DFT results

AcMnN2 (I-42d, tetragonal) was studied in r2SCAN meta-GGA (remark: the crystal is unstable), where its reaction energy for N2 evolution equals 1.27 eV per molecule.

LaMnN2 (Pmmn, orthorhombic) was studied in r2SCAN meta-GGA, where its reaction energy for N2 evolution equals 3.02 eV per molecule and its relative mass loss Δm/m0 for the first N2 release step equals 2.4 %.